crystal & space group & method & theoretical min. direct gap [eV] \\
\hline
YGa$_2$Al$_3$N$_6$ & P3m1, #156 & HSE03 & 3.297 \\
BAl$_3$Sb$_4$ & Amm2, #38 & mBJ & 0.236 \\